First-principles data

BaCaGeO4 (Pnma) by r2SCAN+rVV10 => volume 16.9 Å^3/atom
layered perovskite Ca3Ti2O7, Na_Ca center by derived from HSE06, and from the study of a defect (r2SCAN, against HSE06's band edges) => ΔE between dopant acceptor level EA and nearest band edge 0.96 eV
NaMgAlP2 (P21/c) by DFT-HSE06 => calculated band-gap energy 2.62 eV
MgHgO2 (R-3m) by DFT-HSE06 => calculated minimum direct energy gap 3.65 eV, calculated band gap with SOC 3.04 eV
Nb2PSe2 (P63/mmc) by DFT-PBEsol => formation energy per atom -0.98 eV per atom
Al4BiSb3 (I-42m) by DFT-r2SCAN => density ρ 4.70 g/cm³, E_compound − E_competing phases 3 meV per atom, cohesive energy per atom 3.24 eV per atom
SrZr4N6 (Cmcm) by DFT-r2SCAN => formation energy per atom -1.76 eV per atom
Ta3Te2 (P4/nmm) by r2SCAN+rVV10 => formation energy per atom -0.21 eV per atom